- TaVO5 [Pm]: DFT-PBEsol mean distance from the V site to its 6 nearest neighbours 1.906 Å
- NaVP2S7 [C2]: DFT-PBE mean distance from the V site to its 6 nearest neighbours 2.455 Å
- VWCrN3 [P3m1]: DFT-r2SCAN mean distance from the V site to its 6 nearest neighbours 2.084 Å
- K2VNbO6 [Pm]: DFT-PBEsol mean distance from the V site to its 6 nearest neighbours 2.080 Å
- Ta2VMoP4 [Pm]: DFT-PBE mean distance from the V site to its 6 nearest neighbours 2.499 Å
- VWO5 [Cc]: DFT-PBE mean distance from the V site to its 6 nearest neighbours 1.972 Å
- NaVO2 [C2/m]: DFT-PBEsol mean distance from the V site to its 6 nearest neighbours 2.021 Å
- VNbO4 [P21/c]: DFT-PBE mean distance from the V site to its 6 nearest neighbours 2.037 Å